Within harmonic transition-state theory on optB88-vdW//rev-vdW-DF2, the reaction CH3CH2OH* → CH2CH2OH* + H* on Mo(110) precovered with 2.7 CH2CHCH2 per nm² (1.12 nm² cell) (remark: the same calculation in rev-vdW-DF2 missed its lab check on clean surfaces' barriers; any barrier to entering the layer is left out) is found to have a log₁₀ of the reaction probability per gas-surface collision at 300 °C, without blocking by the layer of -3.7.
bond scission in HCOOH* to give HCO* and OH* on Ru(10-15) with a pre-existing CO adlayer of density 8.9 nm⁻² (A = 1.35 nm²) was studied in harmonic transition-state theory on optB88-vdW//rev-vdW-DF2 (remark: the same calculation in rev-vdW-DF2 missed its lab check on clean surfaces' barriers; the barrier may be too high, as the path starts above the reactants' lowest state; the layer rearranges into a higher form than its reference, and a lower one may exist; the search may have missed a lower arrangement of the layer; any barrier to entering the layer is left out), where its log₁₀ of the reaction probability per gas-surface collision at 300 °C, without blocking by the layer equals -7.0.
the reaction Ir(cod)(Cp)* → Ir(Cp)* + cod* on Ir(111) precovered with 7.4 O per nm² (1.61 nm² cell, cod: 1,5-cyclooctadiene) was studied in harmonic transition-state theory on optB88-vdW//rev-vdW-DF2 (remark: the same calculation in rev-vdW-DF2 missed its lab check on clean surfaces' barriers; any barrier to entering the layer is left out; DFT didn't follow the whole path; may be too fast, as any rise to the separated fragments isn't counted), where its log₁₀ of the reaction probability per gas-surface collision at 300 °C, without blocking by the layer equals -1.3.
N2H4(ads) → NH2NH(ads) + H(ads) on Me-amd-precovered (2.5 nm⁻²) Rh(111) (1.57 nm² cell, Me-amd: N,N'-dimethylacetamidinate) was studied in harmonic transition-state theory on optB88-vdW//rev-vdW-DF2 (remark: the same calculation in rev-vdW-DF2 missed its lab check on clean surfaces' barriers; any barrier to entering the layer is left out), where its log₁₀ of the reaction probability per gas-surface collision at 300 °C, without blocking by the layer equals 0.0.